With transition-state theory on HSE06-D3(BJ)//r2SCAN+rVV10, we obtain for the reaction H2O(g) → OH* + H* (dissociative adsorption) at the two atoms of one dimer (bare Si and bare Si) on otherwise H-covered Si(001)-2×1 (2.36 nm² cell) (remark: r2SCAN+rVV10 missed its lab check on barriers) a log10 of the reaction rate per free site in s⁻¹ from the gas at 1 Torr and 800 °C of 4.7, a log10 of the reaction rate per free site in s⁻¹ from the gas at 1 Torr and 1000 °C of 4.4, a log10 k (s⁻¹) for barrier crossing from the adsorbed state, 400 °C of 11.3, a log10 k (s⁻¹) for barrier crossing from the adsorbed state, 600 °C of 11.6, a log10 k (s⁻¹) for barrier crossing from the adsorbed state, 800 °C of 11.8 and a log10 k (s⁻¹) for barrier crossing from the adsorbed state, 1000 °C of 11.9.
Calculations on the reaction O-H* + Si2H6 → O-SiH2(SiH3)* + H2 (first ligand exchange) on α-cristobalite SiO2(101) with 4.9 single silanols per nm² (1.63 nm² cell) with transition-state theory on HSE06-D3(BJ)//r2SCAN+rVV10 with a CCSD(T) cluster correction (remark: r2SCAN+rVV10 missed its lab check on barriers) yield a log10 of the reaction rate per free site (s⁻¹) from the gas phase at 1 Torr and 100 °C of -17.6, a log10 of the reaction rate per free site (s⁻¹) from the gas phase at 1 Torr and 200 °C of -13.6, a log10 of the reaction rate per free site (s⁻¹) from the gas phase at 1 Torr and 300 °C of -11.0, a log10 of the reaction rate per free site (s⁻¹) from the gas phase at 1 Torr and 400 °C of -9.1, a log10 k for the surface reaction of the adsorbed reactant (k in s⁻¹, 100 °C) of -12.2 and a log10 k for the surface reaction of the adsorbed reactant (k in s⁻¹, 200 °C) of -7.3.
With transition-state theory on HSE06-D3(BJ)//r2SCAN+rVV10 with a ωB97M-V cluster correction, we obtain for the reaction N-H* + SiI4 → N-SiI3* + HI (first ligand exchange) on β-Si3N4(0001) terminated with 6.0 NH2 and 6.0 NH groups per nm² (A = 1.50 nm² per surface cell) (remark: r2SCAN+rVV10 missed its lab check on barriers; a lower path may exist) a log10 of the reaction rate per free site in s⁻¹ from the gas at 1 Torr and 100 °C of -5.7, a log10 of the reaction rate per free site in s⁻¹ from the gas at 1 Torr and 200 °C of -4.7, a log10 of the reaction rate per free site in s⁻¹ from the gas at 1 Torr and 300 °C of -4.0, a log10 of the reaction rate per free site in s⁻¹ from the gas at 1 Torr and 400 °C of -3.5, a log10 k (s⁻¹) for barrier crossing from the adsorbed state, 100 °C of -1.2 and a log10 k (s⁻¹) for barrier crossing from the adsorbed state, 200 °C of 1.5.
With transition-state theory on ωB97M-V//r2SCAN+rVV10, we obtain for the reaction C2H2(g) → C2H2* (addition to dangling bonds; one C atom bonds to the bare site) at a bare Si atom at a step's edge on otherwise H-terminated 4H-SiC(000-1) with bilayer steps (with an H-terminated Si neighbour, 2.62 nm² supercell) (remark: r2SCAN+rVV10 missed its lab check on barriers; a lower path may exist) a log10 of the reaction rate per free site in s⁻¹ from the gas at 1 Torr and 1100 °C of 4.2, a log10 of the reaction rate per free site in s⁻¹ from the gas at 1 Torr and 1350 °C of 4.3 and a log10 of the reaction rate per free site in s⁻¹ from the gas at 1 Torr and 1600 °C of 4.3.
Calculations on the ligand transfer F* + GaCl3 → Cl* + GaFCl2, which hands Cl to a top Hf atom (originally bonded to 5 F and 3 O) on fluorinated m-HfO2(-111) with 18.3 F/nm² (surface area of 1.31 nm² per cell) with transition-state theory on HSE06-D3(BJ)//r2SCAN+rVV10 (remark: r2SCAN+rVV10 missed its lab check on barriers; a higher saddle may lie on the way; other bonds change too; the products lie above the transition state; the starting site has a lower form; the surface is metastable, as it has a lower form) yield a log10 of the reaction rate per free site (s⁻¹) from the gas at 1 Torr and 150 °C of 3.6, a log10 of the reaction rate per free site (s⁻¹) from the gas at 1 Torr and 250 °C of 3.1, a log10 of the reaction rate per free site (s⁻¹) from the gas at 1 Torr and 350 °C of 2.7, a log10 k (k in s⁻¹) at 150 °C, starting from the adsorbed state of 4.2, a log10 k (k in s⁻¹) at 250 °C, starting from the adsorbed state of 5.7 and a log10 k (k in s⁻¹) at 350 °C, starting from the adsorbed state of 6.8.
With transition-state theory on HSE06-D3(BJ)//r2SCAN+rVV10, we obtain for the reaction Si3H8(g) + H* → SiH3* + Si2H6(g) (exchange with a surface group; the molecule's Si atom gives one of its own H atoms to the leaving group, and takes the surface's) at a surface Ge atom on H-passivated Ge(001)-(2×1) (A = 2.56 nm² per surface cell) (remark: not checked against measurements; a higher saddle may lie on the way) a log10 of the reaction rate per free site in s⁻¹ from the gas at 1 Torr and 300 °C of -10.1, a log10 of the reaction rate per free site in s⁻¹ from the gas at 1 Torr and 400 °C of -8.4, a log10 of the reaction rate per free site in s⁻¹ from the gas at 1 Torr and 500 °C of -7.1, a log10 k (s⁻¹) for barrier crossing from the adsorbed state, 300 °C of -3.7, a log10 k (s⁻¹) for barrier crossing from the adsorbed state, 400 °C of -1.2 and a log10 k (s⁻¹) for barrier crossing from the adsorbed state, 500 °C of 0.6.
With transition-state theory on ωB97M-V//r2SCAN+rVV10 with a CCSD(T) cluster correction, we obtain for the reaction PH3(g) + H* → PH2* + H2(g) (exchange with a surface group; the two bonds swap partners) at a surface Ge atom next to Ge on H-passivated Si(001)-(2×1) (A = 2.36 nm² per surface cell) (remark: not checked against measurements) a log10 of the reaction rate per free site in s⁻¹ from the gas at 1 Torr and 400 °C of -14.0, a log10 of the reaction rate per free site in s⁻¹ from the gas at 1 Torr and 600 °C of -10.0, a log10 of the reaction rate per free site in s⁻¹ from the gas at 1 Torr and 800 °C of -7.5, a log10 of the reaction rate per free site in s⁻¹ from the gas at 1 Torr and 1000 °C of -5.7, a log10 k (s⁻¹) for barrier crossing from the adsorbed state, 400 °C of -6.4 and a log10 k (s⁻¹) for barrier crossing from the adsorbed state, 600 °C of -2.2.
Calculations on the etch step CF3I(g) → CF3 (on 2 Mg and 1 O) + I (on 2 Mg) (CF3I breaking its C-I bond) on MgO(100) (clean surface) (simulation cell of 1.41 nm²) with transition-state theory on r2SCAN+rVV10 (remark: not checked against measurements; a lower path may exist) yield a log10 of the reaction rate per free site in s⁻¹ from the gas phase at 1 Torr and 25 °C of -27.6, a log10 of the reaction rate per free site in s⁻¹ from the gas phase at 1 Torr and 250 °C of -15.2, a log10 of the reaction rate per free site in s⁻¹ from the gas phase at 1 Torr and 600 °C of -8.4, a log₁₀ of the surface reaction rate constant k (s⁻¹) from the adsorbed state at 25 °C of -22.8, a log₁₀ of the surface reaction rate constant k (s⁻¹) from the adsorbed state at 250 °C of -7.6 and a log₁₀ of the surface reaction rate constant k (s⁻¹) from the adsorbed state at 600 °C of 0.5.